AlRhW2 (I4/mmm, tetragonal)
functional: MACE-MPA-0 (machine-learned potential)
remark: doubtful: the cell is unstable against strain in DFT
elastic constant C11: 199.9 GPa
elastic constant C12: 275.7 GPa
elastic constant C13: 172.0 GPa
elastic constant C33: 306.3 GPa
elastic constant C44: 99.15 GPa

CdCuFTe (P4/nmm, tetragonal)
functional: PET-MAD-S 1.6 (machine-learned potential)
elastic constant C11: 143.2 GPa
elastic constant C12: 74.80 GPa
elastic constant C13: 75.16 GPa
elastic constant C33: 122.2 GPa
elastic constant C44: 6.32 GPa

BrFr3O (P6_3/mmc, hexagonal)
functional: DFT-PBEsol
elastic constant C11: 25.32 GPa
elastic constant C12: 8.59 GPa
elastic constant C13: 4.69 GPa
elastic constant C33: 28.71 GPa
elastic constant C44: -0.50 GPa
highest zone-centre vibration of the computed cell: 308.0 cm⁻¹

RhV (Pm-3m, cubic)
functional: PET-OMat-S (machine-learned potential)
remark: doubtful: the cell is unstable against strain in DFT
elastic constant C11: 30.68 GPa
elastic constant C12: 260.0 GPa
elastic constant C44: 70.13 GPa

LiNbS3 (R3c)
functional: DFT-PBEsol
remark: doubtful: the cell is unstable against strain in DFT
elastic constant C11: 49.73 GPa
elastic constant C12: 69.58 GPa
elastic constant C13: 36.19 GPa
elastic constant C33: 93.17 GPa
elastic constant C44: -91.71 GPa

BrF2Na (P6_3/mmc, hexagonal)
functional: DFT (LDA)
remark: doubtful: the cell is unstable against strain in DFT
elastic constant C11: 52.06 GPa
elastic constant C12: 21.85 GPa
elastic constant C13: 30.52 GPa
elastic constant C33: 85.23 GPa
elastic constant C44: -12.15 GPa

Al7P2As3N2 (R3m)
functional: SevenNet-l3i5 (machine-learned potential)
elastic constant C11: 87.05 GPa
elastic constant C12: 116.3 GPa
elastic constant C13: 46.83 GPa
elastic constant C33: 171.8 GPa
elastic constant C44: 27.86 GPa

Ag3FO4Se (P-43m, cubic)
functional: SevenNet-0 (machine-learned potential)
elastic constant C11: 54.15 GPa
elastic constant C12: 55.03 GPa
elastic constant C44: 4.84 GPa